Calculated properties

Ti2MnIr2CuGa2 (space group P-4m2); DFT-r2SCAN; field gradient Vzz (Ga): -3.44 ×10²¹ V/m²; field gradient's asymmetry (Ga): 0.42; quadrupole coupling size (Ga): 14.2 MHz; highest NQR line (Ga): 7.31 MHz
Bi3TeCl7 (space group P3m1); r2SCAN+rVV10 shifted to the HSE06 gap; refractive index at long wavelengths: 2.28; electronic permittivity: 5.18; refractive index at 589 nm: 2.43; birefringence at long wavelengths: 0.072; birefringence at 589 nm: 0.095; Abbe number: 11
ZrTi2S (space group Pnma); DFT-r2SCAN; resistivity times mean free path along worst axis: 28.6 ×10⁻¹⁶ Ω m²
Yb2RuB6 (space group Pbam); DFT-r2SCAN; electrons per atom (filled shells, Yb 5d): 2.0; band centre from the Fermi level (filled shells, Yb 5d): -4.50 eV; electrons per atom (filled shells, Yb 4f): 13.4; band centre from the Fermi level (filled shells, Yb 4f): -1.24 eV; electrons per atom (filled shells, Ru 4d): 7.0; band centre from the Fermi level (filled shells, Ru 4d): -2.98 eV